Calculated properties

DFT (r2SCAN) gives monoclinic ErMo15C8 in Cm a compression modulus of 279 GPa.
DFT (r2SCAN) gives Mg9In14GeS32 in P1 a compression modulus of 71 GPa.